Calculated properties

formula & system & theory & remark & result \\
\hline
initially unpassivated ZrN(100) with oxygen adsorbed to an areal density of 28.6 atoms/nm² & 0.84 nm² surface cell & r2SCAN+rVV10 & a rebuilt layer, which a real surface needn't reach; its electronic state is in doubt; the slab may be too thin & mean Bader charge (added O bonded to 3 Zr) -1.35 e; mean O-Zr bond length (added O bonded to 3 Zr) 2.143 Å \\
hydroxylated monoclinic ZrO2(-111), with 4.5 bridging OH per nm², after adsorbing 0.8 HCl per nm² & 1.33 nm² cell & r2SCAN+rVV10 & a rebuilt layer, which a real surface needn't reach & mean Bader charge (added Cl bonded to 1 Zr) -0.75 e; mean Cl-Zr bond length (added Cl bonded to 1 Zr) 2.619 Å \\
initially clean anatase TiO$_{2}$(001) after substitution of 10.9 O atoms per nm², each by 2 F & 1.28 nm² surface cell & r2SCAN+rVV10 & a rebuilt layer, which a real surface needn't reach; the starting surface has a lower form & mean Bader charge (added F bonded to 1 Ti) -0.57 e; mean F-Ti bond length (added F bonded to 1 Ti) 1.741 Å \\
α-quartz SiO2(10-10) with 7.6 vicinal silanols per nm², after adsorbing 1.5 HF per nm² & 1.31 nm² surface cell & r2SCAN+rVV10 & - & mean Bader charge (added H bonded to 1 O) 0.60 e; mean H-O bond length (added H bonded to 1 O) 0.966 Å \\
initially bare Mo(211), after adsorbing 6.2 N per nm² & 0.97 nm² cell & r2SCAN+rVV10 & r2SCAN+rVV10's magnetism here may be an artefact & mean Bader charge (added N bonded to 3 Mo) -1.28 e; mean N-Mo bond length (added N bonded to 3 Mo) 1.981 Å \\
Au(111) surface carrying 10.3 adsorbed chlorine atoms per nm², with no termination before adsorption & 0.87 nm² surface cell & r2SCAN+rVV10 & a rebuilt layer, which a real surface needn't reach & mean Bader charge (added Cl bonded to 2 Au) -0.35 e; mean Cl-Au bond length (added Cl bonded to 2 Au) 2.491 Å \\
initially unpassivated GaN(10$\bar{1}$0) with hydrogen adsorbed to an areal density of 8.1 atoms/nm² & 0.99 nm² surface cell & r2SCAN+rVV10 & - & mean Bader charge (added H bonded to 1 Ga) -0.41 e; mean H-Ga bond length (added H bonded to 1 Ga) 1.558 Å \\
Ru(10$\bar{1}$0) surface carrying 17.4 adsorbed sulfur atoms per nm², with no termination before adsorption & 0.92 nm² surface cell & r2SCAN+rVV10 & a rebuilt layer, which a real surface needn't reach; r2SCAN+rVV10's magnetism here may be an artefact & mean Bader charge (added S bonded to 2 Ru) -0.36 e; mean S-Ru bond length (added S bonded to 2 Ru) 2.202 Å \\